Relaxed structures from a DFT study of the Si adatom on Si-terminated MnP-type PdSi(001)

They can include metastable forms and reference structures, such as a clean host or a free molecule. Learned potentials proposed many of the starting structures, and made any amorphous part.

A slab (Pd72Si85), relaxed in r2SCAN with the first 72 atoms held:
157
Lattice="10.3501 -11.1664 0 10.3501 11.1664 0 0 0 24" pbc="T T F"
Si 7.763 -6.566 6.5
Si 11.213 -6.566 6.5
Si 4.313 -0.982 6.5
Si 7.763 -0.982 6.5
Si 11.213 -0.982 6.5
Si 14.663 -0.982 6.5
Si 18.113 -0.982 6.5
Si 4.313 4.601 6.5
Si 7.763 4.601 6.5
Si 11.213 4.601 6.5
Si 14.663 4.601 6.5
Si 11.213 10.184 6.5
Pd 9.488 -8.358 7.228
Pd 12.938 -8.358 7.228
Pd 2.587 -2.775 7.228
Pd 6.038 -2.775 7.228
Pd 9.488 -2.775 7.228
Pd 12.938 -2.775 7.228
Pd 16.388 -2.775 7.228
Pd 6.038 2.808 7.228
Pd 9.488 2.808 7.228
Pd 12.938 2.808 7.228
Pd 16.388 2.808 7.228
Pd 9.488 8.391 7.228
Pd 6.038 -5.567 7.951
Pd 9.488 -5.567 7.951
Pd 12.938 -5.567 7.951
Pd 2.587 0.016 7.951
Pd 6.038 0.016 7.951
Pd 9.488 0.016 7.951
Pd 12.938 0.017 7.951
Pd 16.388 0.017 7.951
Pd 19.838 0.017 7.951
Pd 6.038 5.6 7.951
Pd 9.488 5.6 7.951
Pd 12.938 5.6 7.951
Si 11.213 -9.357 8.679
Si 4.313 -3.774 8.679
Si 7.763 -3.774 8.679
Si 11.213 -3.774 8.679
Si 14.663 -3.774 8.679
Si 4.313 1.809 8.679
Si 7.763 1.809 8.679
Si 11.213 1.809 8.679
Si 14.663 1.809 8.679
Si 18.113 1.809 8.679
Si 7.763 7.393 8.679
Si 11.213 7.393 8.679
Si 9.488 -7.393 9.565
Si 12.938 -7.393 9.565
Si 2.587 -1.809 9.565
Si 6.038 -1.809 9.565
Si 9.488 -1.809 9.565
Si 12.938 -1.809 9.565
Si 16.388 -1.809 9.565
Si 6.038 3.774 9.565
Si 9.488 3.774 9.565
Si 12.938 3.774 9.565
Si 16.388 3.774 9.565
Si 9.488 9.357 9.565
Pd 7.763 -5.6 10.294
Pd 11.213 -5.6 10.294
Pd 14.663 -5.6 10.294
Pd 0.863 -0.016 10.294
Pd 4.313 -0.017 10.294
Pd 7.763 -0.016 10.294
Pd 11.213 -0.017 10.294
Pd 14.663 -0.017 10.294
Pd 18.113 -0.017 10.294
Pd 7.763 5.567 10.294
Pd 11.213 5.567 10.294
Pd 14.663 5.567 10.294
Pd 7.781 -2.802 10.936
Pd 14.658 -2.807 10.937
Pd 7.729 8.339 10.935
Pd 11.23 8.367 10.947
Pd 7.777 -8.379 11.041
Pd 11.216 -8.392 10.965
Pd 4.33 -2.839 10.951
Pd 11.207 -2.84 10.984
Pd 4.311 2.782 11.049
Pd 7.791 2.761 10.993
Pd 14.652 2.755 10.975
Pd 11.191 2.796 11.069
Si 12.921 6.547 11.744
Si 9.495 6.609 11.683
Si 9.493 -10.189 11.785
Si 6.068 -4.673 11.8
Si 16.358 -4.673 11.803
Si 9.441 -4.627 11.777
Si 12.982 -4.636 11.767
Si 2.586 0.944 11.817
Si 6.05 0.967 11.807
Si 9.486 0.986 11.805
Si 12.931 0.99 11.764
Si 16.381 0.964 11.795
Si 4.395 -1.085 12.577
Si 11.207 -1.072 12.577
Si 18 -1.054 12.571
Si 7.88 4.617 12.607
Si 14.576 4.604 12.573
Si 11.215 -6.503 12.668
Si 7.798 -0.904 12.721
Si 14.658 -0.936 12.688
Si 11.185 4.634 12.725
Si 11.241 10.169 12.744
Si 7.662 -6.676 12.845
Si 4.44 4.493 12.838
Pd 9.46 8.522 13.139
Pd 2.6 -2.76 13.223
Pd 13.031 -2.761 13.246
Pd 6.162 -2.726 13.175
Pd 16.277 -2.728 13.194
Pd 9.724 -8.352 13.336
Pd 12.726 -8.358 13.329
Pd 9.395 -2.736 13.263
Pd 13.027 2.834 13.346
Pd 6.198 2.775 13.395
Pd 16.26 2.777 13.361
Pd 9.388 2.853 13.44
Pd 5.692 -5.608 14.149
Pd 12.773 -0.005 14.091
Pd 19.57 -0.049 14.115
Pd 6.385 5.56 14.141
Pd 12.969 5.657 14.098
Pd 9.478 5.939 14.066
Pd 9.349 -5.484 14.173
Pd 13.09 -5.495 14.167
Pd 2.861 -0.137 14.171
Pd 5.917 -0.02 14.184
Pd 16.5 -0.002 14.188
Pd 9.727 0.055 14.162
Si 11.216 -3.863 14.6
Si 4.263 1.847 14.678
Si 18.157 1.885 14.672
Si 4.518 -3.589 14.871
Si 14.62 1.348 14.923
Si 11.302 1.754 14.885
Si 7.62 7.571 14.902
Si 7.8 1.242 15.022
Si 11.148 7.602 14.951
Si 0.873 0.695 15.116
Si 14.68 3.735 15.274
Si 14.094 -3.563 15.402
Si 8.383 -3.532 15.45
Si 7.621 3.591 15.42
Si 6.363 -2.173 15.541
Si 9.379 9.062 15.54
Si 11.215 -8.235 15.591
Si 9 -7.417 15.643
Si 13.433 -7.433 15.636
Si 16.107 -2.213 15.566
Si 9.944 4.197 15.561
Si 2.687 -2.279 15.65
Si 10.049 -1.893 15.679
Si 12.437 -1.913 15.663
Si 12.261 3.655 15.813

A slab (Pd72Si85), relaxed in r2SCAN with the first 72 atoms held:
157
Lattice="10.3501 -11.1664 0 10.3501 11.1664 0 0 0 24" pbc="T T F"
Si 7.763 -6.566 6.5
Si 11.213 -6.566 6.5
Si 4.313 -0.982 6.5
Si 7.763 -0.982 6.5
Si 11.213 -0.982 6.5
Si 14.663 -0.982 6.5
Si 18.113 -0.982 6.5
Si 4.313 4.601 6.5
Si 7.763 4.601 6.5
Si 11.213 4.601 6.5
Si 14.663 4.601 6.5
Si 11.213 10.184 6.5
Pd 9.488 -8.358 7.228
Pd 12.938 -8.358 7.228
Pd 2.587 -2.775 7.228
Pd 6.038 -2.775 7.228
Pd 9.488 -2.775 7.228
Pd 12.938 -2.775 7.228
Pd 16.388 -2.775 7.228
Pd 6.038 2.808 7.228
Pd 9.488 2.808 7.228
Pd 12.938 2.808 7.228
Pd 16.388 2.808 7.228
Pd 9.488 8.391 7.228
Pd 6.038 -5.567 7.951
Pd 9.488 -5.567 7.951
Pd 12.938 -5.567 7.951
Pd 2.587 0.016 7.951
Pd 6.038 0.016 7.951
Pd 9.488 0.016 7.951
Pd 12.938 0.017 7.951
Pd 16.388 0.017 7.951
Pd 19.838 0.017 7.951
Pd 6.038 5.6 7.951
Pd 9.488 5.6 7.951
Pd 12.938 5.6 7.951
Si 11.213 -9.357 8.679
Si 4.313 -3.774 8.679
Si 7.763 -3.774 8.679
Si 11.213 -3.774 8.679
Si 14.663 -3.774 8.679
Si 4.313 1.809 8.679
Si 7.763 1.809 8.679
Si 11.213 1.809 8.679
Si 14.663 1.809 8.679
Si 18.113 1.809 8.679
Si 7.763 7.393 8.679
Si 11.213 7.393 8.679
Si 9.488 -7.393 9.565
Si 12.938 -7.393 9.565
Si 2.587 -1.809 9.565
Si 6.038 -1.809 9.565
Si 9.488 -1.809 9.565
Si 12.938 -1.809 9.565
Si 16.388 -1.809 9.565
Si 6.038 3.774 9.565
Si 9.488 3.774 9.565
Si 12.938 3.774 9.565
Si 16.388 3.774 9.565
Si 9.488 9.357 9.565
Pd 7.763 -5.6 10.294
Pd 11.213 -5.6 10.294
Pd 14.663 -5.6 10.294
Pd 0.863 -0.016 10.294
Pd 4.313 -0.017 10.294
Pd 7.763 -0.016 10.294
Pd 11.213 -0.017 10.294
Pd 14.663 -0.017 10.294
Pd 18.113 -0.017 10.294
Pd 7.763 5.567 10.294
Pd 11.213 5.567 10.294
Pd 14.663 5.567 10.294
Pd 4.313 -2.806 10.901
Pd 11.237 2.786 10.925
Pd 18.088 2.786 10.925
Pd 11.199 -8.419 10.978
Pd 7.757 -2.806 10.974
Pd 11.269 -2.811 11.009
Pd 14.663 -2.824 10.97
Pd 18.056 -2.812 11.009
Pd 7.776 2.747 10.978
Pd 4.312 2.779 11.029
Pd 14.663 2.784 10.988
Pd 11.218 8.361 10.974
Si 6.042 -4.593 11.75
Si 12.933 6.574 11.749
Si 9.479 -4.635 11.784
Si 12.943 -4.636 11.787
Si 16.382 -4.636 11.788
Si 9.505 0.94 11.764
Si 19.821 0.94 11.764
Si 2.582 0.966 11.798
Si 6.043 0.967 11.798
Si 12.915 0.972 11.755
Si 16.41 0.972 11.755
Si 9.496 6.531 11.783
Si 11.054 -6.698 12.645
Si 14.663 -0.954 12.643
Si 7.921 4.468 12.645
Si 14.662 4.574 12.647
Si 7.707 -6.473 12.696
Si 7.75 -1.031 12.678
Si 11.273 -1.045 12.729
Si 18.052 -1.046 12.729
Si 4.313 -0.92 12.675
Si 11.268 4.694 12.695
Si 11.225 10.136 12.678
Si 4.312 4.597 12.763
Pd 9.276 -8.33 13.197
Pd 9.484 -2.768 13.249
Pd 2.714 -2.683 13.175
Pd 5.912 -2.683 13.175
Pd 9.7 2.837 13.198
Pd 12.851 2.861 13.234
Pd 16.474 2.86 13.234
Pd 9.491 8.398 13.249
Pd 12.894 -8.394 13.37
Pd 13.138 -2.775 13.36
Pd 16.187 -2.776 13.361
Pd 6.08 2.772 13.37
Pd 12.681 -5.656 14.037
Pd 6.294 5.51 14.037
Pd 5.867 -5.486 14.086
Pd 9.439 -0.018 14.066
Pd 19.887 -0.019 14.065
Pd 13.108 5.681 14.086
Pd 9.454 -5.637 14.22
Pd 2.496 -0.014 14.163
Pd 6.129 -0.014 14.162
Pd 12.952 0.083 14.156
Pd 16.374 0.082 14.156
Pd 9.521 5.529 14.22
Si 11.199 -3.84 14.636
Si 14.663 1.815 14.598
Si 7.777 7.326 14.636
Si 11.051 -9.357 14.73
Si 7.924 1.811 14.728
Si 4.312 1.746 14.937
Si 4.311 -3.686 14.976
Si 14.662 -5.536 15.443
Si 8.462 -3.678 15.411
Si 11.769 2.006 15.371
Si 17.553 2.006 15.373
Si 10.516 7.488 15.408
Si 2.273 -2.373 15.487
Si 6.353 -2.378 15.487
Si 9.338 -7.887 15.583
Si 14.662 -3.171 15.58
Si 12.557 -1.86 15.629
Si 16.77 -1.86 15.629
Si 9.636 3.281 15.584
Si 13.421 3.743 15.634
Si 15.902 3.741 15.636
Si 10.033 -1.9 15.669
Si 8.943 9.266 15.668
Si 13.279 -7.555 15.813
Si 5.695 3.611 15.813

A slab (Pd72Si85), relaxed in r2SCAN with the first 72 atoms held:
157
Lattice="10.3501 -11.1664 0 10.3501 11.1664 0 0 0 24" pbc="T T F"
Si 7.763 -6.566 6.5
Si 11.213 -6.566 6.5
Si 4.313 -0.982 6.5
Si 7.763 -0.982 6.5
Si 11.213 -0.982 6.5
Si 14.663 -0.982 6.5
Si 18.113 -0.982 6.5
Si 4.313 4.601 6.5
Si 7.763 4.601 6.5
Si 11.213 4.601 6.5
Si 14.663 4.601 6.5
Si 11.213 10.184 6.5
Pd 9.488 -8.358 7.228
Pd 12.938 -8.358 7.228
Pd 2.587 -2.775 7.228
Pd 6.038 -2.775 7.228
Pd 9.488 -2.775 7.228
Pd 12.938 -2.775 7.228
Pd 16.388 -2.775 7.228
Pd 6.038 2.808 7.228
Pd 9.488 2.808 7.228
Pd 12.938 2.808 7.228
Pd 16.388 2.808 7.228
Pd 9.488 8.391 7.228
Pd 6.038 -5.567 7.951
Pd 9.488 -5.567 7.951
Pd 12.938 -5.567 7.951
Pd 2.587 0.016 7.951
Pd 6.038 0.016 7.951
Pd 9.488 0.016 7.951
Pd 12.938 0.017 7.951
Pd 16.388 0.017 7.951
Pd 19.838 0.017 7.951
Pd 6.038 5.6 7.951
Pd 9.488 5.6 7.951
Pd 12.938 5.6 7.951
Si 11.213 -9.357 8.679
Si 4.313 -3.774 8.679
Si 7.763 -3.774 8.679
Si 11.213 -3.774 8.679
Si 14.663 -3.774 8.679
Si 4.313 1.809 8.679
Si 7.763 1.809 8.679
Si 11.213 1.809 8.679
Si 14.663 1.809 8.679
Si 18.113 1.809 8.679
Si 7.763 7.393 8.679
Si 11.213 7.393 8.679
Si 9.488 -7.393 9.565
Si 12.938 -7.393 9.565
Si 2.587 -1.809 9.565
Si 6.038 -1.809 9.565
Si 9.488 -1.809 9.565
Si 12.938 -1.809 9.565
Si 16.388 -1.809 9.565
Si 6.038 3.774 9.565
Si 9.488 3.774 9.565
Si 12.938 3.774 9.565
Si 16.388 3.774 9.565
Si 9.488 9.357 9.565
Pd 7.763 -5.6 10.294
Pd 11.213 -5.6 10.294
Pd 14.663 -5.6 10.294
Pd 0.863 -0.016 10.294
Pd 4.313 -0.017 10.294
Pd 7.763 -0.016 10.294
Pd 11.213 -0.017 10.294
Pd 14.663 -0.017 10.294
Pd 18.113 -0.017 10.294
Pd 7.763 5.567 10.294
Pd 11.213 5.567 10.294
Pd 14.663 5.567 10.294
Pd 4.332 -2.833 10.945
Pd 7.779 -2.802 10.932
Pd 14.646 -2.802 10.932
Pd 11.213 2.793 10.915
Pd 7.743 8.334 10.946
Pd 7.826 -8.393 11.04
Pd 11.213 -8.42 11.003
Pd 11.213 -2.8 10.973
Pd 4.25 2.773 11.04
Pd 7.754 2.784 10.997
Pd 14.672 2.784 10.998
Pd 11.213 8.358 10.969
Si 9.464 -4.572 11.723
Si 12.962 -4.572 11.723
Si 9.487 0.979 11.728
Si 12.938 0.979 11.728
Si 9.497 -10.236 11.847
Si 6.058 -4.675 11.79
Si 2.578 0.93 11.847
Si 6.018 0.976 11.779
Si 16.407 0.976 11.78
Si 6.018 6.491 11.791
Si 9.479 6.528 11.77
Si 12.946 6.528 11.77
Si 11.213 -6.577 12.632
Si 4.437 -1.07 12.62
Si 17.988 -1.069 12.621
Si 11.213 -0.979 12.628
Si 7.824 -0.933 12.65
Si 14.601 -0.933 12.649
Si 7.773 4.53 12.711
Si 14.652 4.53 12.712
Si 11.212 4.712 12.717
Si 7.806 -6.602 12.76
Si 4.269 4.564 12.761
Si 11.214 10.099 12.755
Pd 2.642 -2.763 13.212
Pd 6.155 -2.74 13.169
Pd 9.439 -2.671 13.226
Pd 12.986 -2.671 13.226
Pd 16.271 -2.74 13.169
Pd 9.624 2.871 13.176
Pd 12.8 2.871 13.176
Pd 9.434 8.403 13.212
Pd 5.995 2.77 13.357
Pd 16.43 2.77 13.358
Pd 9.678 -8.394 13.454
Pd 12.748 -8.394 13.455
Pd 5.94 -5.628 14.109
Pd 9.568 -5.385 14.098
Pd 12.857 -5.384 14.096
Pd 6.111 -0.057 14.141
Pd 16.312 -0.057 14.141
Pd 9.586 0.144 14.109
Pd 12.84 0.144 14.109
Pd 6.136 5.537 14.111
Pd 2.826 -0.148 14.197
Pd 19.602 -0.148 14.195
Pd 9.373 5.643 14.185
Pd 13.05 5.644 14.185
Si 11.213 -3.656 14.684
Si 7.833 1.802 14.723
Si 14.592 1.804 14.723
Si 4.532 -3.739 14.897
Si 4.349 1.628 14.883
Si 18.08 1.629 14.88
Si 7.544 7.428 14.896
Si 11.213 1.997 15.048
Si 11.213 7.418 15.006
Si 0.864 0.804 15.103
Si 8.52 -3.532 15.435
Si 13.905 -3.533 15.435
Si 6.418 -2.305 15.519
Si 16.006 -2.304 15.519
Si 9.095 -7.182 15.564
Si 13.328 -7.18 15.565
Si 2.712 -2.34 15.603
Si 9.304 3.508 15.552
Si 13.12 3.509 15.552
Si 9.363 8.828 15.602
Si 10.005 -1.716 15.677
Si 12.419 -1.718 15.677
Si 11.212 -8.203 15.821
Si 5.302 3.581 15.811
Si 17.122 3.576 15.814

A slab (Pd72Si85), relaxed in r2SCAN with the first 72 atoms held:
157
Lattice="10.3501 -11.1664 0 10.3501 11.1664 0 0 0 24" pbc="T T F"
Si 7.763 -6.566 6.5
Si 11.213 -6.566 6.5
Si 4.313 -0.982 6.5
Si 7.763 -0.982 6.5
Si 11.213 -0.982 6.5
Si 14.663 -0.982 6.5
Si 18.113 -0.982 6.5
Si 4.313 4.601 6.5
Si 7.763 4.601 6.5
Si 11.213 4.601 6.5
Si 14.663 4.601 6.5
Si 11.213 10.184 6.5
Pd 9.488 -8.358 7.228
Pd 12.938 -8.358 7.228
Pd 2.587 -2.775 7.228
Pd 6.038 -2.775 7.228
Pd 9.488 -2.775 7.228
Pd 12.938 -2.775 7.228
Pd 16.388 -2.775 7.228
Pd 6.038 2.808 7.228
Pd 9.488 2.808 7.228
Pd 12.938 2.808 7.228
Pd 16.388 2.808 7.228
Pd 9.488 8.391 7.228
Pd 6.038 -5.567 7.951
Pd 9.488 -5.567 7.951
Pd 12.938 -5.567 7.951
Pd 2.587 0.016 7.951
Pd 6.038 0.016 7.951
Pd 9.488 0.016 7.951
Pd 12.938 0.017 7.951
Pd 16.388 0.017 7.951
Pd 19.838 0.017 7.951
Pd 6.038 5.6 7.951
Pd 9.488 5.6 7.951
Pd 12.938 5.6 7.951
Si 11.213 -9.357 8.679
Si 4.313 -3.774 8.679
Si 7.763 -3.774 8.679
Si 11.213 -3.774 8.679
Si 14.663 -3.774 8.679
Si 4.313 1.809 8.679
Si 7.763 1.809 8.679
Si 11.213 1.809 8.679
Si 14.663 1.809 8.679
Si 18.113 1.809 8.679
Si 7.763 7.393 8.679
Si 11.213 7.393 8.679
Si 9.488 -7.393 9.565
Si 12.938 -7.393 9.565
Si 2.587 -1.809 9.565
Si 6.038 -1.809 9.565
Si 9.488 -1.809 9.565
Si 12.938 -1.809 9.565
Si 16.388 -1.809 9.565
Si 6.038 3.774 9.565
Si 9.488 3.774 9.565
Si 12.938 3.774 9.565
Si 16.388 3.774 9.565
Si 9.488 9.357 9.565
Pd 7.763 -5.6 10.294
Pd 11.213 -5.6 10.294
Pd 14.663 -5.6 10.294
Pd 0.863 -0.016 10.294
Pd 4.313 -0.017 10.294
Pd 7.763 -0.016 10.294
Pd 11.213 -0.017 10.294
Pd 14.663 -0.017 10.294
Pd 18.113 -0.017 10.294
Pd 7.763 5.567 10.294
Pd 11.213 5.567 10.294
Pd 14.663 5.567 10.294
Pd 14.664 -2.799 10.934
Pd 11.206 2.785 10.918
Pd 11.203 8.353 10.944
Pd 7.816 -8.406 11.005
Pd 11.204 -8.422 11.019
Pd 4.368 -2.828 10.994
Pd 7.788 -2.81 10.972
Pd 11.173 -2.802 10.996
Pd 4.249 2.781 11.041
Pd 7.754 2.784 10.991
Pd 14.655 2.778 10.979
Pd 7.753 8.343 10.951
Si 9.486 -4.588 11.749
Si 12.967 -4.561 11.702
Si 6.013 1.029 11.73
Si 12.928 0.975 11.72
Si 6.039 -4.65 11.774
Si 16.378 -4.634 11.776
Si 2.591 0.934 11.83
Si 9.482 0.943 11.752
Si 16.4 0.959 11.783
Si 9.483 6.532 11.77
Si 12.942 6.515 11.763
Si 9.485 -10.204 11.86
Si 11.294 -6.593 12.593
Si 18.032 -1.066 12.645
Si 7.886 -6.594 12.671
Si 4.449 -1.139 12.717
Si 7.795 -0.955 12.686
Si 11.161 -0.998 12.656
Si 14.614 -0.928 12.659
Si 14.666 4.523 12.694
Si 4.343 4.614 12.722
Si 7.815 4.562 12.697
Si 11.193 4.682 12.692
Si 11.209 10.155 12.693
Pd 12.989 -2.661 13.2
Pd 16.299 -2.711 13.193
Pd 9.6 2.852 13.17
Pd 12.797 2.85 13.18
Pd 9.496 8.423 13.209
Pd 12.87 8.396 13.187
Pd 16.416 2.764 13.306
Pd 6.025 2.857 13.326
Pd 6.234 -2.838 13.359
Pd 9.359 -2.74 13.377
Pd 9.532 -8.379 13.47
Pd 12.708 -8.428 13.481
Pd 6.077 0.111 13.973
Pd 6.069 -5.651 14.12
Pd 9.754 -5.49 14.061
Pd 12.953 -5.397 14.063
Pd 12.816 0.152 14.099
Pd 6.207 5.605 14.098
Pd 2.789 -0.099 14.182
Pd 19.684 -0.122 14.193
Pd 16.33 -0.039 14.184
Pd 9.538 0.092 14.15
Pd 13.019 5.58 14.164
Pd 9.408 5.67 14.19
Si 4.371 -3.803 14.697
Si 11.325 -3.7 14.731
Si 14.626 1.785 14.695
Si 7.707 -4.064 14.824
Si 4.334 1.709 14.836
Si 7.83 1.845 14.758
Si 7.622 7.449 14.932
Si 11.201 -10.02 14.971
Si 18.058 1.529 14.954
Si 11.184 1.986 15.034
Si 11.356 7.429 15.07
Si 7.605 -7.317 15.228
Si 13.992 -3.514 15.38
Si 13.561 -7.171 15.539
Si 9.326 3.537 15.543
Si 16.084 -2.322 15.553
Si 2.852 -2.228 15.584
Si 12.523 -1.706 15.647
Si 13.134 3.453 15.552
Si 9.469 8.82 15.589
Si 10.122 -1.806 15.744
Si 5.52 3.547 15.801
Si 11.404 -7.965 15.958
Si 9.525 -6.542 16.36
Si 9.444 -4.167 16.352

A slab (Pd72Si85), relaxed in r2SCAN with the first 72 atoms held:
157
Lattice="10.3501 -11.1664 0 10.3501 11.1664 0 0 0 24" pbc="T T F"
Si 7.763 -6.566 6.5
Si 11.213 -6.566 6.5
Si 4.313 -0.982 6.5
Si 7.763 -0.982 6.5
Si 11.213 -0.982 6.5
Si 14.663 -0.982 6.5
Si 18.113 -0.982 6.5
Si 4.313 4.601 6.5
Si 7.763 4.601 6.5
Si 11.213 4.601 6.5
Si 14.663 4.601 6.5
Si 11.213 10.184 6.5
Pd 9.488 -8.358 7.228
Pd 12.938 -8.358 7.228
Pd 2.587 -2.775 7.228
Pd 6.038 -2.775 7.228
Pd 9.488 -2.775 7.228
Pd 12.938 -2.775 7.228
Pd 16.388 -2.775 7.228
Pd 6.038 2.808 7.228
Pd 9.488 2.808 7.228
Pd 12.938 2.808 7.228
Pd 16.388 2.808 7.228
Pd 9.488 8.391 7.228
Pd 6.038 -5.567 7.951
Pd 9.488 -5.567 7.951
Pd 12.938 -5.567 7.951
Pd 2.587 0.016 7.951
Pd 6.038 0.016 7.951
Pd 9.488 0.016 7.951
Pd 12.938 0.017 7.951
Pd 16.388 0.017 7.951
Pd 19.838 0.017 7.951
Pd 6.038 5.6 7.951
Pd 9.488 5.6 7.951
Pd 12.938 5.6 7.951
Si 11.213 -9.357 8.679
Si 4.313 -3.774 8.679
Si 7.763 -3.774 8.679
Si 11.213 -3.774 8.679
Si 14.663 -3.774 8.679
Si 4.313 1.809 8.679
Si 7.763 1.809 8.679
Si 11.213 1.809 8.679
Si 14.663 1.809 8.679
Si 18.113 1.809 8.679
Si 7.763 7.393 8.679
Si 11.213 7.393 8.679
Si 9.488 -7.393 9.565
Si 12.938 -7.393 9.565
Si 2.587 -1.809 9.565
Si 6.038 -1.809 9.565
Si 9.488 -1.809 9.565
Si 12.938 -1.809 9.565
Si 16.388 -1.809 9.565
Si 6.038 3.774 9.565
Si 9.488 3.774 9.565
Si 12.938 3.774 9.565
Si 16.388 3.774 9.565
Si 9.488 9.357 9.565
Pd 7.763 -5.6 10.294
Pd 11.213 -5.6 10.294
Pd 14.663 -5.6 10.294
Pd 0.863 -0.016 10.294
Pd 4.313 -0.017 10.294
Pd 7.763 -0.016 10.294
Pd 11.213 -0.017 10.294
Pd 14.663 -0.017 10.294
Pd 18.113 -0.017 10.294
Pd 7.763 5.567 10.294
Pd 11.213 5.567 10.294
Pd 14.663 5.567 10.294
Pd 4.311 -2.808 10.939
Pd 11.218 -2.812 10.944
Pd 14.683 -2.813 10.949
Pd 14.67 2.776 10.94
Pd 11.218 -8.391 10.952
Pd 7.758 -2.817 10.973
Pd 18.102 -2.795 10.998
Pd 4.328 2.774 10.96
Pd 7.763 2.762 10.974
Pd 11.195 2.781 10.963
Pd 18.109 2.786 10.957
Pd 11.187 8.362 10.956
Si 9.487 -10.191 11.753
Si 12.938 -4.669 11.782
Si 6.035 -4.631 11.779
Si 9.488 -4.646 11.776
Si 16.381 -4.595 11.754
Si 2.593 0.93 11.809
Si 6.027 0.94 11.803
Si 9.494 0.941 11.803
Si 12.929 0.917 11.79
Si 16.383 0.962 11.752
Si 12.933 6.503 11.802
Si 9.51 6.557 11.787
Si 14.701 -0.98 12.632
Si 7.756 4.568 12.636
Si 7.758 -6.573 12.735
Si 11.236 -6.611 12.693
Si 7.763 -1.078 12.704
Si 4.241 -0.977 12.726
Si 11.279 -1.018 12.723
Si 18.058 -0.985 12.716
Si 4.328 4.593 12.668
Si 11.192 4.601 12.733
Si 14.659 4.557 12.677
Si 11.128 10.204 12.657
Pd 2.571 -2.708 13.147
Pd 9.501 -8.29 13.197
Pd 12.976 -8.321 13.204
Pd 9.547 -2.759 13.214
Pd 5.957 -2.734 13.216
Pd 12.975 -2.749 13.163
Pd 12.923 2.829 13.168
Pd 16.373 2.862 13.198
Pd 16.294 -2.734 13.309
Pd 6.038 2.813 13.272
Pd 9.495 2.839 13.256
Pd 9.511 8.456 13.263
Pd 12.914 -5.626 14.133
Pd 16.334 0.095 14.134
Pd 19.726 0.12 14.115
Pd 13.023 5.496 14.135
Pd 6.083 5.645 14.063
Pd 5.992 -5.57 14.163
Pd 9.539 -5.581 14.171
Pd 6.028 -0.069 14.205
Pd 9.512 -0.101 14.204
Pd 13.142 -0.073 14.158
Pd 2.34 -0.043 14.177
Pd 9.395 5.625 14.172
Si 7.796 1.618 14.692
Si 7.761 7.406 14.694
Si 7.752 -3.775 14.934
Si 11.398 -3.765 14.916
Si 4.032 -3.757 14.979
Si 14.479 1.871 14.963
Si 18.134 1.926 14.961
Si 11.536 -9.159 15.078
Si 5.002 1.842 15.423
Si 10.452 1.918 15.428
Si 12.421 8.832 15.443
Si 13.232 -2.244 15.501
Si 12.531 3.244 15.497
Si 3.142 3.371 15.529
Si 10.366 7.526 15.504
Si 9.627 -7.778 15.556
Si 15.233 -3.578 15.604
Si 5.893 -2.363 15.595
Si 9.578 -2.312 15.59
Si 16.283 3.377 15.561
Si 16.851 -1.83 15.698
Si 8.799 3.614 15.67
Si 6.396 3.708 15.748
Si 8.918 9.385 15.689
Si 14.983 -5.843 16.255
